DFT results

formula & space group & case & functional & remark & isotropic ²⁹Si hyperfine coupling a [MHz] & axial ²⁹Si hyperfine coupling b (A∥ = a + 2b) [MHz] \\
\hline
zinc-blende SiGe & - & point defect Re$_\text{Si}$, an ordered alloy, charge +1, spin 1, about Td symmetry, nucleus: Si with 4 Ge at 2.40 to 2.41 Å, 3.96 Å from the atom with the most spin, mean of 12 alike & HSE06 & a mean over unlike nuclei or directions; the isotropic part lacks core polarization & -13.3 & -1.33 \\
c-Si & - & Sn$_\text{Si}$-S$_\text{Si}$ associate, charge +1, spin 1/2, about C3v symmetry, nucleus: Si with 4 Si at 2.35 to 2.36 Å, 3.86 Å from the atom with the most spin, mean of 3 alike & PBEsol on HSE06 geometries & probably depends on the cell's size; the isotropic part lacks core polarization & -5.17 & -0.48 \\
4H-SiC & P63mc & vanadium (V, which isn't a vacancy) on Si's site next to interstitial F, 4H polytype, charge +1, spin 1/2, on the quasi-cubic site of Si, about C1 symmetry, nucleus: Si with 4 C at 1.87 to 1.89 Å, 3.22 Å from the atom with the most spin & PBEsol on HSE06 geometries & the isotropic part lacks core polarization & -7.72 & -0.37 \\
alpha-quartz SiO2 & P3221 & Al on Si's site next to interstitial Li, charge -1, spin 1/2, about C1 symmetry, nucleus: Si with 4 O at 1.65 to 1.73 Å, with the most spin & DD-PBE0 on HSE06 geometries & this charge is never the stable one; the isotropic part lacks core polarization & -383 & -24.2 \\